| compound | symmetry | method | mean distance from Hf to its 12 nearest neighbours [Å] |
|---|---|---|---|
| Sc₃Hf | No. 11 | r2SCAN meta-GGA | 3.209 |